Computed values

Formula; Symmetry; System; Method; Remark; Result
NiRu4Y5; P4/mmm, no. 123; (101) slab, slab thickness = 13.2 Å; MVS; -; electron work function 3.16 eV
Hg5Se3Te2; Imm2, no. 44; -; GGA-PBEsol; -; frequency of the lowest Γ-point optical mode (negative values denote imaginary frequencies) 17.18 cm⁻¹
AgPt3Ca2Ge4; P-4m2, no. 115; neutral platinum vacancy (5-fold site), 30-site supercell; HSE; -; electronic DOS in a window of about ±0.4 eV centered on the Fermi energy 0.364 states/eV per atom
Hf3Fe2Si4; C2/m, no. 12; (010) slab, slab thickness = 5.8 Å; HSEsol; doubtful: it includes the strain energy of another functional's geometry; surface energy σ 1.77 J/m^2
MoNbZrN3; P-3m1, no. 164; tin-for-molybdenum substitution, site fraction 1/8; GGA-PBEsol; -; substitutional energy 3.04 eV
Zn3Ir4Si; I4/mmm, no. 139; neutral oxygen in an interstitial position, 32-site supercell; r²SCAN; -; maximum displacement of a host atom from its unrelaxed position 0.316 angstrom
TiAl; Pmma; Zr substituting for Ti (next to 6 Al and 6 Ti), 1 in 16; optB86b-vdW; doubtful: it includes the strain energy of another functional's geometry; substitutional energy 0.23 eV
Cu2AuPdLu4; Pm, no. 6; -; r2SCAN+SOC; -; electronic DOS in a window of about ±0.4 eV centered on the Fermi energy 0.618 states/eV per atom
CuAg6; R-3, no. 148; neutral antisite copper on the silver sublattice, 28-site supercell; r²SCAN; -; electronic DOS in a window of about ±0.4 eV centered on the Fermi energy 0.264 states/eV per atom
MoTa7; Cmmm, no. 65; -; AM05; -; electronic DOS in a window of about ±0.4 eV centered on the Fermi energy 1.199 states/eV per atom
Nb5Ta2; I4/mmm, no. 139; neutral niobium vacancy (site 1 of 3), Nb-rich case, periodic cell with 35 atoms; r²SCAN; -; formation enthalpy 3.00 eV
LaRb3Cl6; C2/m, no. 12; (010) slab, slab thickness = 16.0 Å; HSE; -; theoretical E_g 6.06 eV